{"formula": "Zn₄MgS₃Se₂", "sg": "R3m, No. 160", "xc": "PBEsol", "elastic constant C13 [GPa]": 41.15, "elastic constant C33 [GPa]": 126.5, "elastic constant C44 [GPa]": 21.42, "Poisson's ratio (Hill average)": 0.323, "longitudinal speed of sound in a polycrystal [km/s]": 4.933, "transverse speed of sound in a polycrystal [km/s]": 2.524}
{"formula": "AuGeP", "sg": "P3m1", "xc": "PBEsol", "elastic constant C13 [GPa]": 102.0, "elastic constant C33 [GPa]": 167.4, "elastic constant C44 [GPa]": 51.87, "Poisson's ratio (Hill average)": 0.344, "longitudinal speed of sound in a polycrystal [km/s]": 4.109, "transverse speed of sound in a polycrystal [km/s]": 2.003}
{"formula": "KTaSe2", "sg": "P-6m2", "xc": "PBEsol", "elastic constant C13 [GPa]": 35.95, "elastic constant C33 [GPa]": 117.8, "elastic constant C44 [GPa]": 35.76, "Poisson's ratio (Hill average)": 0.254, "longitudinal speed of sound in a polycrystal [km/s]": 4.079, "transverse speed of sound in a polycrystal [km/s]": 2.343}
{"formula": "AgSn2Sb", "sg": "R-3m", "xc": "PBEsol", "elastic constant C13 [GPa]": 57.47, "elastic constant C33 [GPa]": 70.10, "elastic constant C44 [GPa]": 39.89, "Drude plasma energy (mean over directions) [eV]": 7.386, "Drude plasma energy (in the basal plane) [eV]": 7.064, "Drude plasma energy (along c) [eV]": 7.992}